Calculated properties

Task: estimate the r2SCAN+rVV10 result for the (100) surface of BaSnNb2O8 (C2/m) (9.0 Å film).
Answer: E$_{vac}$ − E$_{VBM}$ 6.26 eV

Q: What does TM give for neutral antisite Ti on the Sb sublattice (Ti$_{\mathrm{Sb}}$) in hexagonal Ti$_4$N$_2$PSb (P$\bar{6}$m2) (32-site supercell, all Δμ = 0 relative to the elemental phases) (remark: doubtful: it includes the strain energy of another functional's geometry)?
A: The defect formation enthalpy ΔH$_f$ is 0.87 eV.

Q: What does PBEsol give for LaPdIn4 (Cmcm)?
A: The ΔE$_f$ is -0.57 eV atom⁻¹.

Task: estimate the PBEsol result for a neutral Cu vacancy in Cu3In7 (Im-3m) (40-atom cell).
Answer: density of electronic states g(E) within roughly 0.4 eV on either side of the Fermi level 0.391 states/eV per atom

Task: estimate the PBEsol result for a (311) thin film of Ag (about 10 Å thick, with aluminum in place of the outermost silver).
Answer: calculated band gap 0.00 eV

Task: estimate the vdW-DF-C09 result for monoclinic Pb$_4$Cd$_2$Te$_3$Se$_3$ (C2).
Answer: ΔE$_f$ -0.44 eV atom⁻¹

Task: estimate the HSE06 result for Sc6Ru5Co (Immm) (remark: doubtful: it includes the strain energy of another functional's geometry).
Answer: ΔE$_f$ -0.63 eV atom⁻¹

Q: What does PBEsol give for a Ra atom occupying a K lattice site (Ra$_{\mathrm{K}}$) in rhombohedral perovskite KNbO$_3$ (1/7 substitution)?
A: The energy of substitution is -1.71 eV.